Computed values

| crystal | symmetry | system | theory | remark | result |
|---|---|---|---|---|---|
| Ge | - | As substitutional complexed with a Sn substitutional, at the measured lattice, charge +1, atom: As with 3 Ge at 2.48 Å and 1 Sn at 2.63 Å, part of the defect | HSE06 ΔSCF on r²SCAN geometries | such values missed their lab check; one k-point can split like atoms by about 0.3 eV | As 3d binding energy minus that of arsenic substituting for germanium in charge state +1 -0.11 eV |
| Si40C44H60 model of a-SiC:H at 42 at% H | - | reaction Si-Si + HBr → Si-Br + H-Si of one molecule with one Si-Si bond, at one 2.39 Å bond picked for a low transition state, for a low product and as typical, with the attacked Si bonded to 2 C and 2 Si, and the leaving Si to 1 H, 2 C and 1 Si at angles of 98°, 116° and 116° to the bond | transition-state theory on r²SCAN+rVV10 | not checked against measurements; the glass is a bond-switching model; no tunnelling or back reaction | log10(A/s⁻¹) at 25 °C (ZPE term included in A) 13.8; log10 rate coefficient (s⁻¹, molecule already at the bond, 400 °C) 7.1; base-10 logarithm of the per-bond reaction rate in s⁻¹ under equilibrium with the gas phase (p = 1 bar, T = 400 °C) -4.0; log10(A/s⁻¹) at 400 °C (ZPE term included in A) 13.3; log10 rate coefficient (s⁻¹, molecule already at the bond, 900 °C) 9.6; base-10 logarithm of the per-bond reaction rate in s⁻¹ under equilibrium with the gas phase (p = 1 bar, T = 900 °C) 0.2 |
| gas-phase ligand exchange Ru(CH3)Cp(CO)2 + SiH3N(CH3)2 → Ru(N(CH3)2)Cp(CO)2 + SiH3CH3 | - | - | ωB97X-D3(BJ) | - | length of the first reactant's ruthenium–carbon bond undergoing reaction 2.12 Å; MBO of the reacting Ru–C bond in reactant 1 0.94; Hirshfeld atomic charge on ruthenium in reactant 1 0.33 e; second reactant's reacting Si–N bond length 1.72 Å; Si–N Mayer bond order in the second reactant (reacting bond) 1.11; net atomic charge of Si in the second reactant from Hirshfeld analysis 0.34 e |
| the gas-phase silylation TaBr5 + Si2Cl6 → Ta(SiCl3)Br4 + SiBrCl3 | - | - | transition-state theory with Eckart tunneling on ωB97M-V//ωB97X-D3(BJ) | not checked against measurements | log10 of the high-pressure-limit rate constant (cm³ molecule⁻¹ s⁻¹) at 100 °C -41.3; log10 of the high-pressure-limit rate constant (cm³ molecule⁻¹ s⁻¹) at 200 °C -36.0; log10 of the high-pressure-limit rate constant (cm³ molecule⁻¹ s⁻¹) at 300 °C -32.5; log10 of the high-pressure-limit rate constant (cm³ molecule⁻¹ s⁻¹) at 400 °C -30.0 |
| SiC | P63mc | interstitial He at the C core of the basal 30° Shockley partial, 4H polytype, Burgers vector 1/3⟨1-100⟩, line along ⟨11-20⟩, glide plane (0001), core structure: glide set, with its core atoms paired along the line, one defect per 12.3 Å of line | r2SCAN meta-GGA | this method missed its lab check in Si | dislocation binding energy for a Fermi level 0.44 eV above the valence band maximum, positive if attractive 1.29 eV; dislocation binding energy for a Fermi level 1.85 eV above the valence band maximum, positive if attractive 1.29 eV |
| amorphous In-Ga oxide (In:Ga = 1:1) | - | In atom (bonded to 6 O; 3.64 Å from the defect) at an O vacancy with one H 3.2 Å away (charge -1; as H on metal; the missing O was bonded to 1 In and 2 Ga; the metals nearest to the vacant site are In at 1.7 Å, Ga at 1.7 Å, Ga at 2.2 Å, Ga at 2.6 Å and Ga at 3.5 Å) | r2SCAN meta-GGA | such values missed their lab check, which had only other elements; a learned potential made the glass; metals trap two of the electrons, and in HSE06 such forms are almost never as stable as charge +1; includes a lasting rearrangement of the glass | quadrupole coupling constant C_Q of ¹¹⁵In 308 MHz; EFG asymmetry parameter η 0.29 |
| GaN (wurtzite), Zn content 8.33% and Hf content 8.33% of cation sites | - | (0001) film, +2% biaxial strain, one Ga40Zn4Hf4N48 SQS | r2SCAN meta-GGA | the same calculation in r2SCAN+rVV10 missed its lab check | ε∞ (E ⊥ c) 5.79; high-frequency dielectric constant parallel to the c axis 5.90 |
| reaction TiI4* → TiI3* + I* on Al-terminated γ-TiAl(110) precovered with 8.8 H per nm² | - | surface cell area 1.37 nm² | rev-vdW-DF2 | this method missed its lab check on clean surfaces' barriers; it binds differently on the clean surface; DFT didn't follow the whole path; the clean surface's value is doubtful | transition-state energy relative to that on the clean surface, both referenced to the gas phase -1.55 eV |